First-principles data

ZrPtS₃Te [P3m1, #156], -0.5% biaxial strain in the (0001) plane
functional: r²SCAN+rVV10+SOC
computed Eg: 0.17 eV

KNa₂H₂F [Amm2, #38]
functional: DD-r²SCANH
computed Eg: 6.71 eV